Simulation summary

When the (100) surface of Sr₂CuCrO₃S [#129] (film thickness 9.7 Å) is calculated with sX-LDA, the electron affinity is 2.1 eV.